{"compound": "DyCo₄B", "space_group": "P6/mmm", "method": "r2SCAN", "plasma frequency [eV]": 3.27, "rms Fermi velocity [×10⁵ m/s]": 3.03, "resistivity times mean free path [×10⁻¹⁶ Ω m²]": 16.5, "lowest plasma frequency [eV]": 2.84, "highest plasma frequency [eV]": 4.00, "resistivity times mean free path along best axis [×10⁻¹⁶ Ω m²]": 14.6}
{"compound": "ScMnCo₄", "space_group": "F4̄3m", "method": "r2SCAN", "plasma frequency [eV]": 4.46, "rms Fermi velocity [×10⁵ m/s]": 3.02, "resistivity times mean free path [×10⁻¹⁶ Ω m²]": 9.04, "spin polarisation of current [%]": 22}